According to PBEsol, MgCd3Se2Te2 in Amm2 has a theoretical width of the largest electronic gap close to EF of 0.737 eV and a theoretical HOMO-LUMO gap of 0.737 eV.